Computed values

Within LDA, Ga4Al2P3Sb3 (No. 25) is found to have a ΔHf of -0.23 eV per atom.